Calculated properties

compound, space group, system, theory, formation energy of a 5 nm nanoparticle from MLIP-relaxed slabs (no DFT relaxation) [eV atom⁻¹]
Ag3SnSe4, I-42m, face: (0 0 1), "r2SCAN+rVV10, with faces that a learned potential relaxed and DFT didn't", -0.126
Cu2 Mg1 Si1 Te4, I-42m, face: (1 0 1), "r2SCAN+rVV10, with faces that a learned potential relaxed and DFT didn't", -0.204
Ba3CrO5, I4/mcm, -, "r2SCAN, with faces that a learned potential relaxed and DFT didn't", -2.668
Zr3O, P6322, -, "r2SCAN, with faces that a learned potential relaxed and DFT didn't", -1.222
ordered Ga₀.₅Al₀.₅Bi, I-42d, -, "r2SCAN+rVV10, with faces that a learned potential relaxed and DFT didn't", 0.157
niobium tetratelluride, P4/mcc, face: (0 0 1), "r2SCAN+rVV10, with faces that a learned potential relaxed and DFT didn't", -0.280
Ni1 P1 Zr2, P2₁/m, -, "r2SCAN, with faces that a learned potential relaxed and DFT didn't", -0.802
bismuth metasilicate, Cmc2₁, -, "r2SCAN+rVV10, with faces that a learned potential relaxed and DFT didn't", -1.937
AgZn3GaS5, P1, -, "r2SCAN+rVV10, with faces that a learned potential relaxed and DFT didn't", -0.711
zirconium diarsenide, Pnma, -, "r2SCAN, with faces that a learned potential relaxed and DFT didn't", -0.751
Al2 Ir1 O6, P321, -, "r2SCAN, with faces that a learned potential relaxed and DFT didn't", -1.981
calcium metaborate-I, -, -, "r2SCAN, with faces that a learned potential relaxed and DFT didn't", -2.840
ordered ZnSn₀.₅Si₀.₅P₂, I-4, -, "r2SCAN+rVV10, with faces that a learned potential relaxed and DFT didn't", -0.148
BaCu2Sb2, P4/nmm, face: (0 0 1), "r2SCAN, with faces that a learned potential relaxed and DFT didn't", -0.397
Sb2 Sc7 Te2, Imm2, -, "r2SCAN, with faces that a learned potential relaxed and DFT didn't", -0.721
Nb5Pd2, Fmmm, -, "r2SCAN+rVV10, with faces that a learned potential relaxed and DFT didn't", 0.133
Ag2 Hg1 Sn1 Te4, I-42m, face: (0 0 1), "r2SCAN+rVV10, with faces that a learned potential relaxed and DFT didn't", -0.041
O1 Se1 Sr1 Zn1, P6₃mc, -, "r2SCAN+rVV10, with faces that a learned potential relaxed and DFT didn't", -1.899
VCr2C2, Cmcm, -, "r2SCAN+rVV10, with faces that a learned potential relaxed and DFT didn't", 0.026
S2 Si1 Sr2 Te2, P2₁/m, -, "r2SCAN+rVV10, with faces that a learned potential relaxed and DFT didn't", -1.434
As1 Pd1 S1, P2₁3, -, "r2SCAN+rVV10, with faces that a learned potential relaxed and DFT didn't", -0.305
ZnIn2SnP4, I-42m, -, "r2SCAN+rVV10, with faces that a learned potential relaxed and DFT didn't", -0.118
H6 Mn1 Rb2, Fm-3m, face: (1 0 0), "r2SCAN+rVV10, with faces that a learned potential relaxed and DFT didn't", -0.195
Ca3Bi2O, Cmcm, -, "r2SCAN+rVV10, with faces that a learned potential relaxed and DFT didn't", -1.552